Computed values

[PBEsol on r2SCAN+rVV10 geometries] N in place of O at the 180° domain wall on (010) in polar orthorhombic (Pca21) ZrO2, with the tetragonal pattern kept and the polar layers in register, charge -1, defect at (0.25, 0.25, 0.25) of the non-polar parent's cell, 4-fold O site, one defect per 54 Å² of wall, wall moving with oxygen staying in its cation tetrahedron (remark: not checked against measurements): ΔE‡ for motion of the undefected domain wall, same area of wall = 0.098 eV
[r2SCAN on r2SCAN+rVV10 geometries] Pb_Ba at the 180° domain wall parallel to (100) in the tetragonal phase of BaTiO₃, SrTiO₃-clamped a and b axes, net charge 0 on the defect, crystal coordinates (0, 0, 0) in the non-polar parent cell, defect density on the wall 1 per 65 Å², wall moving as a whole flat front (remark: not checked against measurements): ΔE‡ for motion of the undefected domain wall, same area of wall = 0.337 eV
[HSE06 on r2SCAN+rVV10 geometries] Zn on the Ga site at the 180° domain boundary on the (21-30) plane in wurtzite GaN, IDB* domain wall, kink-to-kink distance 2½ cells, step carried by the kinks already present, charge state q = -1, planar defect density of 1 per 87 Å² of wall (remark: not checked against measurements): ΔE‡ for motion of the undefected domain wall, same area of wall = 1.137 eV
[r2SCAN+rVV10] (Al_Zr, V_O) defect pair at the 180° domain wall parallel to (010) in the polar orthorhombic Pca2₁ phase of ZrO₂, tetragonal mode preserved across the wall, polar layers in registry, charge state +1, defect pair at (0, 0, 0) and (0.25, -0.25, -0.25) in the nonpolar parent cell, 3-fold coordinated O site, one pair per 54 Å² of wall, wall motion with O remaining inside its cation tetrahedron (remark: not checked against measurements): ΔE‡ for motion of the undefected domain wall, same area of wall = 0.096 eV
[PBEsol on r2SCAN+rVV10 geometries] Sn on the Zn site at the 180° domain boundary on the (21-30) plane in wurtzite ZnO, IDB* domain wall, kink-to-kink distance 2½ cells, step carried by the kinks already present, charge state q = +2, planar defect density of 1 per 89 Å² of wall (remark: not checked against measurements): ΔE‡ for motion of the undefected domain wall, same area of wall = 0.482 eV